r2SCAN gives W2Cu3Ga8 (I-43d) a mean Bader basin volume (W) of 17.2 Å³, a mean Bader basin volume (Cu) of 13.9 Å³ and a mean Bader basin volume (Ga) of 16.9 Å³. HSE06 gives Ba2TaO3N (Cmcm) a calculated least direct gap of 1.98 eV, a calculated band gap with spin-orbit coupling of 1.96 eV and a calculated least direct gap with spin-orbit coupling of 1.96 eV.